* C7H7Cl2NO2S (space group P-1, No. 2): r2SCAN+rVV10 mean Bader atomic volume of carbon 10.0 Å³, mean Bader atomic volume of hydrogen 5.6 Å³, mean Bader atomic volume of oxygen 18.2 Å³, mean Bader atomic volume of nitrogen 13.7 Å³, mean Bader atomic volume of sulfur 5.6 Å³, mean Bader atomic volume of chlorine 28.1 Å³
* SrMnN2 (space group P21/c): r2SCAN meta-GGA mean Bader atomic volume of strontium 17.4 Å³, mean Bader atomic volume of manganese 9.4 Å³, mean Bader atomic volume of nitrogen 15.5 Å³
* Pb2CuUS5 (space group Cmc21): r2SCAN meta-GGA mean Bader atomic volume of lead 24.8 Å³, mean Bader atomic volume of copper 13.3 Å³, mean Bader atomic volume of uranium 18.4 Å³, mean Bader atomic volume of sulfur 26.8 Å³
* Na4P2O7 (space group P212121): r2SCAN meta-GGA mean Bader atomic volume of sodium 8.8 Å³, mean Bader atomic volume of phosphorus 2.9 Å³, mean Bader atomic volume of oxygen 17.7 Å³
* Sr2PdAuSb2 (space group P-6m2, No. 187): r2SCAN+rVV10 mean Bader atomic volume of strontium 19.8 Å³, mean Bader atomic volume of palladium 27.0 Å³, mean Bader atomic volume of gold 30.0 Å³, mean Bader atomic volume of antimony 33.9 Å³
* FeCH3PO3·H2O (space group P21): r2SCAN+rVV10 mean Bader atomic volume of iron 9.8 Å³, mean Bader atomic volume of hydrogen 5.1 Å³, mean Bader atomic volume of carbon 12.9 Å³, mean Bader atomic volume of phosphorus 3.4 Å³, mean Bader atomic volume of oxygen 15.2 Å³
* TaMo2Te6 (space group C2/m, No. 12): r2SCAN+rVV10 mean Bader atomic volume of tantalum 15.5 Å³, mean Bader atomic volume of molybdenum 15.9 Å³, mean Bader atomic volume of tellurium 31.8 Å³
* Zn3Ga2(SeO3)6 (space group P21/c, No. 14): r2SCAN meta-GGA mean Bader atomic volume of zinc 10.1 Å³, mean Bader atomic volume of gallium 7.1 Å³, mean Bader atomic volume of selenium 15.2 Å³, mean Bader atomic volume of oxygen 14.1 Å³
* CaAu4Al8Si (space group I4/mmm, No. 139): r2SCAN meta-GGA mean Bader atomic volume of calcium 14.0 Å³, mean Bader atomic volume of gold 37.5 Å³, mean Bader atomic volume of aluminum 8.1 Å³, mean Bader atomic volume of silicon 30.0 Å³
* CaMg3GeN4 (space group I41/a, No. 88): r2SCAN meta-GGA mean Bader atomic volume of calcium 13.2 Å³, mean Bader atomic volume of magnesium 5.2 Å³, mean Bader atomic volume of germanium 9.3 Å³, mean Bader atomic volume of nitrogen 19.0 Å³
* CeY3Ru3 (space group R3m): r2SCAN meta-GGA mean Bader atomic volume of cerium 21.4 Å³, mean Bader atomic volume of yttrium 16.7 Å³, mean Bader atomic volume of ruthenium 27.3 Å³
* Bi2MnBr8 (space group C2/m): r2SCAN+U+rVV10 mean Bader atomic volume of bismuth 21.7 Å³, mean Bader atomic volume of manganese 12.2 Å³, mean Bader atomic volume of bromine 34.3 Å³
* Ba4SnI4 (space group C2/m): r2SCAN+rVV10 mean Bader atomic volume of barium 31.7 Å³, mean Bader atomic volume of tin 63.0 Å³, mean Bader atomic volume of iodine 58.5 Å³
* C8H12Ag2FeN4O2S2 (space group P21/c, No. 14): r2SCAN+rVV10 mean Bader atomic volume of sulfur 15.5 Å³
* Nb8W2Mo (space group C2/m): r2SCAN meta-GGA mean Bader atomic volume of niobium 16.3 Å³, mean Bader atomic volume of tungsten 20.4 Å³, mean Bader atomic volume of molybdenum 19.1 Å³
* TiNi2Cu (space group Pmmn, No. 59): r2SCAN meta-GGA mean Bader atomic volume of titanium 9.2 Å³, mean Bader atomic volume of nickel 12.9 Å³, mean Bader atomic volume of copper 12.2 Å³
* BaSrTi2O6 (space group I4mm): r2SCAN meta-GGA mean Bader atomic volume of barium 19.9 Å³, mean Bader atomic volume of strontium 16.0 Å³, mean Bader atomic volume of titanium 6.9 Å³, mean Bader atomic volume of oxygen 12.5 Å³
* C8H12Cl2N4Zn (space group P-1): r2SCAN+rVV10 mean Bader atomic volume of zinc 11.0 Å³, mean Bader atomic volume of carbon 8.8 Å³, mean Bader atomic volume of nitrogen 13.8 Å³, mean Bader atomic volume of hydrogen 5.7 Å³, mean Bader atomic volume of chlorine 33.1 Å³
* Li3CuCl6 (space group Cmc21, No. 36): r2SCAN meta-GGA mean Bader atomic volume of lithium 3.8 Å³, mean Bader atomic volume of copper 13.4 Å³, mean Bader atomic volume of chlorine 32.0 Å³
* Zr2AlSi (space group Pmmn, No. 59): r2SCAN meta-GGA mean Bader atomic volume of zirconium 16.4 Å³, mean Bader atomic volume of aluminum 16.6 Å³, mean Bader atomic volume of silicon 25.7 Å³
* Rb6NiSi2O8 (space group P-1, No. 2): r2SCAN+U mean Bader atomic volume of rubidium 25.9 Å³, mean Bader atomic volume of nickel 13.3 Å³, mean Bader atomic volume of silicon 2.9 Å³, mean Bader atomic volume of oxygen 17.9 Å³
* Ag5ZnSn (space group P4/mmm, No. 123): r2SCAN meta-GGA mean Bader atomic volume of silver 19.2 Å³, mean Bader atomic volume of zinc 13.4 Å³, mean Bader atomic volume of tin 20.8 Å³
* MgV6O5F19 (space group P1): r2SCAN+U+rVV10 mean Bader atomic volume of magnesium 4.5 Å³, mean Bader atomic volume of vanadium 6.5 Å³, mean Bader atomic volume of oxygen 14.0 Å³, mean Bader atomic volume of fluorine 13.6 Å³
* SrPt6Ga4 (space group P-6m2, No. 187): r2SCAN meta-GGA mean Bader atomic volume of strontium 16.7 Å³, mean Bader atomic volume of platinum 20.1 Å³, mean Bader atomic volume of gallium 11.7 Å³
* AcSbO2Se (space group Cmcm, No. 63): r2SCAN meta-GGA mean Bader atomic volume of actinium 22.3 Å³, mean Bader atomic volume of antimony 17.9 Å³, mean Bader atomic volume of oxygen 13.4 Å³, mean Bader atomic volume of selenium 32.1 Å³
* Ni2IrAu (space group P4/mmm, No. 123): r2SCAN meta-GGA mean Bader atomic volume of nickel 10.2 Å³, mean Bader atomic volume of iridium 15.8 Å³, mean Bader atomic volume of gold 17.0 Å³
* AgAl8 (space group I4/mmm, No. 139): r2SCAN meta-GGA mean Bader atomic volume of silver 21.9 Å³, mean Bader atomic volume of aluminum 15.4 Å³
* Ti2Nb5Rh (space group Pbam, No. 55): r2SCAN meta-GGA mean Bader atomic volume of titanium 11.4 Å³, mean Bader atomic volume of niobium 18.4 Å³, mean Bader atomic volume of rhodium 21.5 Å³
* Sr4NiTaO8 (space group Cmmm): r2SCAN+U mean Bader atomic volume of strontium 16.5 Å³, mean Bader atomic volume of nickel 7.4 Å³, mean Bader atomic volume of tantalum 8.6 Å³, mean Bader atomic volume of oxygen 13.9 Å³
* K3Hg2CdF9 (space group P-3m1, No. 164): r2SCAN meta-GGA mean Bader atomic volume of potassium 22.2 Å³, mean Bader atomic volume of mercury 17.6 Å³, mean Bader atomic volume of cadmium 13.9 Å³, mean Bader atomic volume of fluorine 16.9 Å³
* Rb2Sc2PaTe6 (space group C2/m, No. 12): r2SCAN+rVV10 mean Bader atomic volume of rubidium 30.4 Å³, mean Bader atomic volume of scandium 12.0 Å³, mean Bader atomic volume of protactinium 23.1 Å³, mean Bader atomic volume of tellurium 48.1 Å³
* RbBaAg2Te4 (space group I4mm, No. 107): r2SCAN+rVV10 mean Bader atomic volume of rubidium 27.8 Å³, mean Bader atomic volume of silver 21.5 Å³, mean Bader atomic volume of barium 27.0 Å³, mean Bader atomic volume of tellurium 39.0 Å³